Calculations on P on In's site next to Si on In's site in zinc-blende InP (F-43m) (charge +1, atom: P with 3 P at 2.24 to 2.27 Å, part of the defect) with PBEsol ΔSCF on r²SCAN geometries (remark: such values missed their lab check, which had only other elements; one k-point can split like atoms by about 0.3 eV) yield a change in phosphorus 2p binding energy from its perfect-crystal value of 1.72 eV.

Calculations on a P substitutional on Te paired with an Ag substitutional on Cd (P_Te–Ag_Cd) in sphalerite-type CdTe (charge +2, atom: P with 1 Ag at 2.33 Å and 2 Te at 2.58 Å, part of the defect) with r²SCAN ΔSCF (remark: such values missed their lab check, which had only other elements) yield a P 2p core-level shift with respect to P_Te in the -1 charge state of 2.24 eV, a P 2p initial-state CLS vs. P_Te (q = -1) of 2.12 eV and a final-state contribution to the P 2p core-level shift relative to P on the Te site in charge state -1 of 0.12 eV.